Task: estimate the HSE06 hybrid DFT result for N2TeZr2 (space group Immm).
Answer: theoretical energy band gap 1.07 eV

Task: estimate the DFT (PBEsol) result for Cr4Zn2CS (space group P-3m1) (remark: not the ground state).
Answer: theoretical energy band gap 0.00 eV

Q: What does DFT (PBEsol) give for AgHf3Mn2 (space group P4/mmm) (under 15 GPa)?
A: The theoretical energy band gap is 0.00 eV.

Q: What does r2SCAN meta-GGA give for Cu3Ti2 (space group P4/nmm) ((001) in-plane biaxial strain of +1.2%)?
A: The theoretical energy band gap is 0.00 eV.